{"formula": "CoMgGe", "sg": "P4/nmm", "xc": "DFT (PBEsol)", "remark": "without LO-TO splitting", "top optical phonon [cm⁻¹]": 301}
{"formula": "Ti3WSSe7", "sg": "P3m1", "xc": "rVV10", "remark": "without LO-TO splitting", "top optical phonon [cm⁻¹]": 341}